DFT results

| Crystal | Space group | Case | Functional | Remark | Result |
|---|---|---|---|---|---|
| ZrRu | No. 221 | on the lattice of TiRu | MS2 | - | density of states within about 0.2 eV of the Fermi level 0.271 states/eV per atom; mean Fermi velocity 9.443 10⁵ m/s |
| NaGe2 | No. 164 | - | DFT (LDA) | - | density of states within about 0.2 eV of the Fermi level 0.445 states/eV per atom; mean Fermi velocity 5.153 10⁵ m/s; shear modulus (Hill average) 18.11 GPa; Young's modulus (Hill average) 46.69 GPa; elastic constant C11 104.8 GPa; elastic constant C12 31.58 GPa |
| AuCd | No. 194 | - | WC | - | density of states within about 0.2 eV of the Fermi level 0.266 states/eV per atom; mean Fermi velocity 11.27 10⁵ m/s |
| RuCoSi2 | P4/mmm | - | AM05 | - | density of states within about 0.2 eV of the Fermi level 0.450 states/eV per atom; mean Fermi velocity 3.912 10⁵ m/s |
| beta-brass (CuZn) | No. 221 | -1% biaxial strain in the (111) plane | DFT-PBEsol | - | density of states within about 0.2 eV of the Fermi level 0.241 states/eV per atom; mean Fermi velocity 12.94 10⁵ m/s; Drude plasma energy (mean over directions) 9.776 eV; Drude plasma energy (in the basal plane) 9.791 eV; Drude plasma energy (along c) 9.747 eV; resistivity times mean free path, ρλ (mean over directions) 7.001 10⁻¹⁶ Ω m² |
| Li2AuGa | F-43m | - | WC | - | density of states within about 0.2 eV of the Fermi level 0.294 states/eV per atom; mean Fermi velocity 10.43 10⁵ m/s |
| MgCNi3 | Pm-3m | - | DFT-PBE | - | density of states within about 0.2 eV of the Fermi level 0.869 states/eV per atom |
| A15 V3Si | Pm-3n | on the lattice of V3Ge | DFT-PBEsol | - | density of states within about 0.2 eV of the Fermi level 1.526 states/eV per atom |
| LiPt7 | No. 225 | - | DFT-r2SCAN | - | density of states within about 0.2 eV of the Fermi level 1.059 states/eV per atom |
| AlB2-type scandium diboride | No. 191 | at 15 GPa | DFT (LDA) | - | density of states within about 0.2 eV of the Fermi level 0.292 states/eV per atom; mean Fermi velocity 6.198 10⁵ m/s |
| sodium zinc antimonide | No. 129 | +2% biaxial strain in the (001) plane, other dimensions held | DFT-PBEsol | - | density of states within about 0.2 eV of the Fermi level 0.131 states/eV per atom; Drude plasma energy (mean over directions) 1.883 eV; Drude plasma energy (in the basal plane) 2.272 eV; Drude plasma energy (along c) 0.561 eV; resistivity times mean free path, ρλ (mean over directions) 73.83 10⁻¹⁶ Ω m²; resistivity times mean free path, ρλ (in the basal plane) 52.95 10⁻¹⁶ Ω m² |
| hcp metallic silver | - | started as hcp | DFT (LDA) | - | density of states within about 0.2 eV of the Fermi level 0.290 states/eV per atom |
| Heusler LiPd2Ge | - | -3% uniaxial strain along [001], other dimensions held | DFT-r2SCAN | - | density of states within about 0.2 eV of the Fermi level 0.411 states/eV per atom; mean Fermi velocity 7.626 10⁵ m/s; Drude plasma energy (mean over directions) 7.430 eV; Drude plasma energy (in the basal plane) 7.660 eV; Drude plasma energy (along c) 6.946 eV; resistivity times mean free path, ρλ (mean over directions) 7.680 10⁻¹⁶ Ω m² |
| TaMo | Pm-3m | - | DFT (LDA) | - | density of states within about 0.2 eV of the Fermi level 0.549 states/eV per atom; mean Fermi velocity 8.567 10⁵ m/s; shear modulus (Hill average) 93.78 GPa; Young's modulus (Hill average) 250.8 GPa; elastic constant C11 429.9 GPa; elastic constant C12 170.9 GPa |
| YGa2 | P6/mmm | - | DFT-r2SCAN | - | density of states within about 0.2 eV of the Fermi level 0.354 states/eV per atom; mean Fermi velocity 6.856 10⁵ m/s; Drude plasma energy (mean over directions) 4.781 eV; Drude plasma energy (in the basal plane) 5.043 eV; Drude plasma energy (along c) 4.211 eV; resistivity times mean free path, ρλ (mean over directions) 15.55 10⁻¹⁶ Ω m² |
| Heusler LuCu2In | - | on the lattice of ZrCu2In | DFT (LDA) | - | density of states within about 0.2 eV of the Fermi level 0.302 states/eV per atom; mean Fermi velocity 7.296 10⁵ m/s |
| NbRu2Al | No. 123 | - | DFT-r2SCAN | - | density of states within about 0.2 eV of the Fermi level 0.269 states/eV per atom; mean Fermi velocity 4.785 10⁵ m/s |
| Ni3Sn2S2 | R-3m | on the lattice of Rh3Sn2S2 | DFT-r2SCAN | - | density of states within about 0.2 eV of the Fermi level 0.459 states/eV per atom |
| Cu3Au-type PdCu3 | - | +1.6% biaxial strain in the (001) plane, other dimensions held | DFT-r2SCAN | - | density of states within about 0.2 eV of the Fermi level 0.364 states/eV per atom; Drude plasma energy (mean over directions) 7.038 eV; Drude plasma energy (in the basal plane) 6.990 eV; Drude plasma energy (along c) 7.133 eV; resistivity times mean free path, ρλ (mean over directions) 8.260 10⁻¹⁶ Ω m²; resistivity times mean free path, ρλ (in the basal plane) 8.262 10⁻¹⁶ Ω m² |
| Ti3CN2 | No. 164 | - | DFT-r2SCAN | - | density of states within about 0.2 eV of the Fermi level 0.378 states/eV per atom |
| InAuPdSb | No. 156 | - | DFT (LDA) | - | density of states within about 0.2 eV of the Fermi level 0.362 states/eV per atom; mean Fermi velocity 8.263 10⁵ m/s |
| Na | Im-3m | - | revTPSS | - | density of states within about 0.2 eV of the Fermi level 0.461 states/eV per atom; mean Fermi velocity 10.58 10⁵ m/s |
| D022 vanadium trialuminide | - | - | DFT-PBE | doubtful | density of states within about 0.2 eV of the Fermi level 0.208 states/eV per atom |
| Cu2RhAg | No. 156 | - | DFT-r2SCAN | - | density of states within about 0.2 eV of the Fermi level 0.701 states/eV per atom; mean Fermi velocity 4.225 10⁵ m/s; shear modulus (Hill average) 54.73 GPa; Young's modulus (Hill average) 147.8 GPa; elastic constant C11 263.4 GPa; elastic constant C12 141.6 GPa |